Simulation summary

Formula, System, Method, Remark, Reaction energy (each species adsorbed separately) [eV]
breakdown of CHCNCH already adsorbed on ruthenium (10-11) into CHNC* and CH*, -, rev-vdW-DF2, not checked against measurements, -0.91
the reaction Mo(PhEt)2* → Mo(cyclo[C(CHCH3)CHCHCHCHCH])(PhEt)* + H* on Mo(110), PhEt: ethylbenzene, r²SCAN+rVV10//rev-vdW-DF2, this method puts whole depositions too far uphill, -3.86